Calculated properties

| formula | symmetry | theory | electric field gradient Vzz at Co [×10²¹ V/m²] | asymmetry parameter of the electric field gradient at Co | magnitude of e²qQ/h at the Co site [MHz] | highest-frequency Co NQR line [MHz] |
|---|---|---|---|---|---|---|
| La3Co2Si4 | C2/m | r²SCAN | -4.86 | 1 | 49.4 | 9.45 |